Computed values

NbWS4 (P-6m2), neutral W vacancy, 24-atom cell, from the pure elements; PBE+D3(BJ); defect formation enthalpy ΔHf: 6.34 eV
TiGeSi (C2/c), (100)-oriented surface, 10.6-Å-thick slab; PBEsol; surface formation energy: 1.83 J/m²
ordered In0.5Ga0.5Se (R3m), 2D form, 3-layer; r2SCAN (remark: doubtful: it includes the strain energy of another functional's geometry); cleaving energy: 0.03 J/m²
ordered Sc0.5Al0.5N (I41/amd), (001)-oriented surface, 6.3-Å-thick slab; WC (remark: doubtful: it includes the strain energy of another functional's geometry); surface formation energy: 1.52 J/m²
LiSiNO (Pca21), (100)-oriented surface, 10.4-Å-thick slab; PBEsol; computed band-gap energy: 3.61 eV
Ca2MgCdN2I2 (Cmm2), neutral Mg-on-Ca antisite, 32-atom cell, from the pure elements; PET-MAD-S 1.6 (machine-learned potential); defect formation enthalpy ΔHf: 0.86 eV
Hf3Ta3BC5 (Cm); PET-OMAD-S (machine-learned potential); VRH shear modulus G: 167.8 GPa; VRH Young's modulus: 413.5 GPa
Mg2TiSiO6 (R3); PBEsol; computed largest gap near EF: 3.385 eV; computed E_LUMO − E_HOMO: 3.385 eV
MoTe2, arsenic on the tellurium site (As_Te) in a sheet, 7.14% As doping; HSE06; computed largest gap near EF: 1.055 eV; computed E_LUMO − E_HOMO: 0.000 eV; largest atomic spin magnetic moment: 0.143 μB
GaAl2NAs2 (Imm2); PET-OMAD-S (machine-learned potential) (remark: without LO-TO splitting); highest-frequency Γ mode without LO–TO splitting: 687 cm-1
ordered Sr0.5Ca0.5ZrAl4 (Cm), neutral aluminum-on-zirconium antisite defect (Al_Zr) (next to 12 Al, 1 Sr and 3 Zr), 36 atoms per supercell, pure elements as reference; PBEsol; defect formation enthalpy ΔHf: 2.00 eV
scheelite-type PbWO4 (I41/a), nitrogen on the oxygen site (N_O), 1 out of 16; PBEsol; unit-cell edge length a: 5.427 angstrom; c lattice constant: 11.86 angstrom; average nearest-neighbor distance at the doped site: 1.839 angstrom; relative change in volume per atom: -1.782 %
β-SiC, gallium on the silicon site (Ga_Si), 1 out of 16; PBE (remark: doubtful); net spin magnetic moment per cell: 0.262 μB; largest atomic spin magnetic moment: 0.017 μB
monoclinic WP2, (100)-oriented surface, 11.2-Å-thick slab; PBE; average nearest-neighbor distance: 2.421 angstrom; vertical distance between the film's topmost and bottommost nuclei: 9.516 angstrom; shortest interatomic distance d_min: 2.249 angstrom
Ga2NAs (R3m); PBE+D3(BJ); DOS near EF (about ±0.2 eV): 0.190 states/eV per atom
TiO2 (Pnma), (001)-oriented surface, 9.1-Å-thick slab; PET-MAD-S 1.6 (machine-learned potential); surface formation energy: 0.84 J/m²; vs experimental value: TiO2 (rutile, P42/mnm): mean surface energy 2.2 J/m² (anhydrous surface)
ordered Ge0.25Si0.75 (R3m), antimony on the germanium site (Sb_Ge), 1 out of 7; PBE (remark: doubtful: the k-points may have missed a band edge, or a crossing of bands); computed largest gap near EF: 0.519 eV; computed E_LUMO − E_HOMO: 0.000 eV
Al4TeSSe2 (P3m1); LDA+SOC; atomic volume: 24.5 Å³/atom
LuNi2B2C (I4/mmm), (100)-oriented surface, 3.4-Å-thick slab; MACE-MPA-0 (machine-learned potential); surface formation energy: 2.02 J/m²
L12 Ni3Fe (Pm-3m), (111) surface, 8.1 Å film; PBEsol; magnetic moment: 1.21 μB per atom
2H-InAs, (10-10)-oriented surface, 7.4-Å-thick slab; PBEsol; surface formation energy: 0.46 J/m²; vs experimental value: InAs (F-43m): surface energy 0.43 J/m² (single crystal, (110) face, indentation)
ordered InSe0.75S0.25 (P3m1), arsenic on the selenium site (As_Se) (site 1 of 3), 1 out of 12; r²SCAN+D3(BJ) (remark: doubtful: the moment doesn't fit the electron count, so bands are partly filled on this k-mesh); net spin magnetic moment per cell: 0.556 μB; largest atomic spin magnetic moment: 0.073 μB
InGaNAs (R3m), (11-20) surface, 7.4 Å film; PBE (remark: doubtful: the cell's symmetry or starting geometry may have kept it from a lower structure); surface formation energy: -0.10 J/m²
Ti2CN (P4/mmm), (110)-oriented surface, 8.6-Å-thick slab; r2SCAN; DOS near EF (about ±0.2 eV): 0.251 states/eV per atom